DFT results

[r2SCAN+rVV10] cubic cesium silver antimony bromide: electron effective mass m* = 0.28 m0
[r2SCAN+rVV10] Rh2Se2BrCl (space group Cm, no. 8): electron effective mass m* = 0.56 m0
[DFT (r2SCAN)] cupromolybdite (Mo2Cu3O9): electron effective mass m* = 24.00 m0
[r2SCAN+U+rVV10] low-temperature chromium triiodide: electron effective mass m* = 3.00 m0
[r2SCAN+rVV10] Ca3SbBr3 (space group Pm-3m): electron effective mass m* = 0.52 m0
[DFT (r2SCAN)] lithium gallium hydride LiGaH3 (space group P21/c, no. 14): electron effective mass m* = 0.73 m0
[r2SCAN+U] CoP4O12 (space group P-1, no. 2): electron effective mass m* = 5.50 m0
[r2SCAN+rVV10] sodium manganese selenide Na3Mn2Se4 (space group C2/c, no. 15): electron effective mass m* = 4.40 m0